Calculated properties

We ran rev-vdW-DF2 on AgCl4 (C2/m, monoclinic) and found that its electronic DOS in a window of about ±0.4 eV centered on the Fermi energy is 0.418 states/eV per atom.

When Ca2La2Ir8As5P3 (Imm2, orthorhombic) is calculated with DFT-r2SCAN, the ρ is 10.49 g cm⁻³, the average nearest-neighbor distance is 2.533 Å, the lattice constant a is 5.664 Å, the b-axis length is 5.666 Å, the c lattice constant is 23.32 Å and the average distance from P to its 4 nearest neighbors is 2.333 Å.

When Ni6TiSi3Ge (Amm2) is calculated with DFT (LDA), the calculated VBM–CBM gap is 0.00 eV.

When niobium incorporated on the vanadium sublattice in V2NAs (P6_3/mmc, hexagonal) (1 of 16 replaced) is calculated with DFT-r2SCAN, the electronic DOS in a window of about ±0.4 eV centered on the Fermi energy is 0.761 states/eV per atom.